Calculated properties

Q: What does r2SCAN+rVV10 give for the reaction Ga(C2H5)3(g) → Ga(C2H5)2* + C2H5* (dissociative adsorption; Ga(C2H5)2 goes to the Sb atom and C2H5 to the Ga atom) at two bonded surface atoms (bare Ga and bare Sb) on clean GaSb(110) surface (1.58 nm² supercell)?
A: The Ga-Sb bond length of the newly formed bond in the product is 2.63 Å and the C-Ga bond length of the newly formed bond in the product is 1.99 Å.